{"compound": "Se-substituted cubic BN (F-43m) ([Se] = 5.3×10²¹ cm⁻³, 6.25% of N sites)", "system": "periodic dopants in charge state q = 0, undoped lattice parameters from r2SCAN, w/o SOC", "method": "LAK on r2SCAN geometries", "remark": "the same calculation in HSE06 missed its lab check", "optical effective mass (undoped host with as many electrons in rigid bands) [m_e]": 0.487, "unscreened plasma energy (undoped host with as many electrons in rigid bands) [eV]": 3.88}